Computed values

* electron-impact fragmentation of RhBr(CO)3 gas into the anion RhBr(CO)2⁻ and the cation CO⁺: B2GP-PLYP-D3(BJ)//ωB97X-D3(BJ) (remark: not checked against measurements) thermochemical threshold Eth(0 K) 12.98 eV
* CaSi (#63), vacant Ca site (VCa): PBEsol + dilute-defect thermodynamics with r2SCAN vibrations (remark: the same calculation in r2SCAN missed its lab check on diffusion in compounds) log10 ceq (per lattice site) at 400 °C, stoichiometric composition -11.3, log10 ceq (per lattice site) at 400 °C, Ca-rich by 0.2 at.% -20.2, log10 ceq (per lattice site) at 400 °C, Si-rich by 0.2 at.% -6.2
* surface-bound H atom on the Si-terminated CoSi2(111) slab, lowest-energy site at a coverage of 2.0 H/nm²: rev-vdW-DF2 lowest of the three vibrational frequencies of H (host atoms fixed) 480 1/cm, frequency ν of the second stiffest of the three localized H modes with the host held fixed 888 1/cm, highest of the three H normal-mode frequencies in a rigid host 1493 1/cm
* gas-phase dissociative ionization e⁻ + Ga(C5Me5)Me → Ga(C5Me5)⁺ + CH3 + 2 e⁻: r2SCAN-D4//ωB97X-D3(BJ) (remark: not checked against measurements; a structure keeps a stray imaginary mode) thermochemical threshold Eth(0 K) 7.45 eV
* an O vacancy in amorphous In-Zn oxide (In:Zn = 1:1), 162-atom sample no. 6: DD-PBE0 (remark: a learned potential made the glass; not checked against measurements) macroscopic migration barrier, highest saddle on the easiest long-range path minus deepest-site energy, q = +2 1.24 eV
* hydroxylated (101) surface of α-cristobalite SiO2, 4.9 OH nm⁻², all single silanols, reaction O-H* + SiHCl3 → O-SiHCl2* + HCl (first ligand exchange), in-plane supercell area 1.63 nm²: transition-state theory on RPBE//r2SCAN+rVV10 (remark: r2SCAN+rVV10 missed its lab check on barriers) log₁₀ of the rate of crossing the barrier from the gas, per free site, in s⁻¹, at p = 1 Torr and T = 100 °C -15.5, log₁₀ of the rate of crossing the barrier from the gas, per free site, in s⁻¹, at p = 1 Torr and T = 200 °C -12.1, log₁₀ of the rate of crossing the barrier from the gas, per free site, in s⁻¹, at p = 1 Torr and T = 300 °C -9.9, log₁₀ of the rate of crossing the barrier from the gas, per free site, in s⁻¹, at p = 1 Torr and T = 400 °C -8.3
* 3C-SiC:N (F-43m, [N] = 1.8×10²¹ cm⁻³, 3.7% of C sites), neutral dopants arranged periodically, fixed undoped r2SCAN cell, without spin-orbit interaction: HSE06 on r2SCAN geometries (remark: not checked against measurements) number of conduction-band electrons per donor 1, theoretical Eg (undoped host) 2.224 eV
* bare α-Al2O3(0001), C atom (bonded to H, O and 2 C) of intact adsorbed AlMe2(OiPr), coverage 0.73 per nm²: HSE06 ΔSCF on r2SCAN+rVV10 geometries (remark: its lab check passed, but had no case like this; at best metastable, as a reacted form is lower) C 1s XPS peak position on a binding-energy scale zeroed at the adsorbate-free surface's vacuum level and calibrated with one measured line 292.09 eV
* gaseous TaCl2Br, name: bromodichlorotantalum: r2SCAN-D4//ωB97X-D3(BJ) (remark: the singlet is spin-contaminated, so the true gap may differ much; a ground state's spin is unsure) singlet–triplet electronic energy gap (ES − ET) 0.01 eV
* HfZrO4 (#7), F at the O position (FO), polar orthorhombic phase, Hf and Zr in alternate (001) planes, charge 0, spin 1/2, on the O site with 1 Hf and 2 Zr at a mean 2.11 Å, about C1 symmetry, nucleus: Hf with 7 O at 2.05 to 2.25 Å, 3.25 Å from the atom with the most spin: DD-PBE0 on HSE06 geometries (remark: hardly checked against measurements for such a metal; the isotropic part lacks core polarization) Hf-177 isotropic HFCC -7.57 MHz, dipolar ¹⁷⁷Hf hyperfine coupling constant T (A∥ = a_iso + 2T) 2.66 MHz
* Re(0001) with a terrace F coverage of 1.0 nm⁻², etch step *ReF5 + *F → ReF6(g) (the Re is an adatom, and takes F from the terrace), 1.05 nm² slab cell: rev-vdW-DF2//r2SCAN+rVV10 (remark: not checked against measurements) ΔE to the adsorbed final state, prior to desorption 0.96 eV
* clean molybdenum (110) surface, reaction PhPO3H2 → C6H6O3P* + H* (by C-H scission; PhPO3H2 = phenylphosphonic acid), at a gas pressure of 10 Pa, in a 1.12 nm² simulation cell: transition-state theory on r2SCAN+rVV10 (remark: this method missed its lab check on sticking probabilities; assumes that the H is carried off; with estimated vibrations) log₁₀ of the net reaction rate per surface site (s⁻¹) at 150 °C, side reactions ignored 3.3, log₁₀ of the net reaction rate per surface site (s⁻¹) at 250 °C, side reactions ignored 4.2, log₁₀ of the net reaction rate per surface site (s⁻¹) at 350 °C, side reactions ignored 4.2, log₁₀ of the net reaction rate per surface site (s⁻¹) at 450 °C, side reactions ignored 4.2